With rev-vdW-DF2//r2SCAN+rVV10, we obtain for the reaction OH* + phenol → OPh* + H2O (surface group's replacement) on hydroxylated wurtzite ZnO(0001) with 5.6 bridging OH/nm² (lateral cell area of 1.08 nm²) (remark: not checked against measurements; the polar slab has an unscreened field) an adsorption energy before reaction (negative if bound) of -0.88 eV and a reaction energy for the lowest-energy site found, between separated reactants and separated products of -0.45 eV.
With HSE06 on r2SCAN geometries, we obtain for B interstitial at the Si-core 90° basal Shockley partial dislocation in SiC (carborundum) (space group P6_3mc) (4H polytype, Burgers vector 1/3⟨1-100⟩, line along ⟨11-20⟩, glide plane (0001), core structure: glide set, with the double-period reconstruction, one defect per 12.3 Å of line) (remark: the same calculation in r2SCAN missed its lab check in Si; the clean core has a lower form, which was corrected for; the core shifts or is rebuilt, so it depends on the defects' spacing) a dislocation binding energy for a Fermi level 0.6 eV above the valence band maximum, positive if attractive of 1.81 eV and a dislocation binding energy for a Fermi level 2.91 eV above the valence band maximum, positive if attractive of 4.12 eV.